| crystal | case | functional | remark | indium-115 quadrupolar coupling C_Q [MHz] | η (EFG) |
|---|---|---|---|---|---|
| amorphous indium-gallium oxide (1:1 In:Ga) | In atom (bonded to 6 O; to 5 O without the defect; 3.91 Å from the defect) at an O vacancy (charge +2; the missing O was bonded to 1 In and 2 Ga; nearest metals Ga at 1.8 Å, In at 1.9 Å, Ga at 2.9 Å, Ga at 3.2 Å and In at 3.7 Å) | r2SCAN meta-GGA | such values missed their lab check, which had only other elements; a learned potential made the glass | -197 | 0.55 |